| compound | system | method | remark | result |
|---|---|---|---|---|
| bare TiN(100) | reaction Mo(CO)6 → Mo(CO)5* + CO* at a full inhibitor layer of ethanol (bound by EtOH → C2H5O* + ½ H2; 6.7 per nm²), 1.78 nm² cell, gas at 10 Pa | transition-state theory on optB88-vdW//r²SCAN+rVV10 | not checked against measurements; from a constrained structure, not a true saddle; its electronic state is in doubt; with estimated vibrations | Arrhenius activation energy referenced to the adsorbed state at 250 °C 1.82 eV; log10(k/s⁻¹) from the adsorbed state at 250 °C -6.9; log10 of the gross forward rate per site in s⁻¹ at 250 °C, not corrected for the reverse reaction -16.0 |
| amorphous HfO2 slab terminated by 6.7 F per nm² | reaction Ru(tmm)(CO)3 → Ru(tmm)(CO)2* + CO (Ru(tmm)(CO)3 = tricarbonyl(trimethylenemethane)ruthenium) at a full inhibitor layer of aniline (bound by aniline → aniline*; 3.3 per nm²), less one molecule per cell,, surface cell area 1.19 nm², p = 10 Pa | transition-state theory on rev-vdW-DF2//r²SCAN+rVV10 | not checked against measurements; one patch of a glass that a learned potential made; the slab has a lower form; with estimated vibrations | Arrhenius activation energy referenced to the adsorbed state at 250 °C 1.94 eV; log10(k/s⁻¹) from the adsorbed state at 250 °C -6.0; log10 of the back-reaction rate constant in s⁻¹ at 250 °C 10.3; log10 of the reactive sticking coefficient at 250 °C -18.5 |
| Cu(111) (clean surface) | reaction Ru(EtCp)2 → C14H17Ru* + H* (by C-H scission; Ru(EtCp)2 = bis(ethylcyclopentadienyl)ruthenium) at a full inhibitor layer of isopropanol (bound by iPrOH → C3H7O* + ½ H2; 3.4 per nm²), surface cell area 1.48 nm², p = 10 Pa | transition-state theory on rev-vdW-DF2//r²SCAN+rVV10 | not checked against measurements; the inhibitors move aside, over an unknown barrier; with estimated vibrations | Arrhenius activation energy referenced to the adsorbed state at 250 °C 1.95 eV; log10(k/s⁻¹) from the adsorbed state at 250 °C -4.9; log10 of the back-reaction rate constant in s⁻¹ at 250 °C 7.5; log10 of the reactive sticking coefficient at 250 °C -18.9 |
| hydroxylated monoclinic ZrO2(-111) facet bearing 4.5 bridging OH groups per square nanometer | reaction O-H* + MoO2(acac)2 → O-MoO2(acac)* + Hacac (MoO2(acac)2 = bis(acetylacetonato)dioxomolybdenum), surface cell area 1.33 nm², p = 10 Pa | transition-state theory on r²SCAN+rVV10 | this method missed its lab check on sticking probabilities; includes a rearrangement of the surface; with estimated vibrations | Arrhenius activation energy referenced to the adsorbed state at 250 °C 0.99 eV; log10 of the prefactor of the reaction from the adsorbed state in s⁻¹ at 250 °C 14.3; log10(k/s⁻¹) from the adsorbed state at 250 °C 4.8 |